Computed values

1. 4H-SiC (space group P6₃mc), B substituting for Si complexed with a vacant C site, 4H polytype, charge +1, on the C site with 4 Si at 1.88 to 1.90 Å and the Si site with 4 C at 1.89 to 1.90 Å, atom: B with 3 C at 1.64 Å, part of the defect: r²SCAN (remark: the vacancy's electrons may be shared out unevenly) ground-state Bader charge of B 1.79 e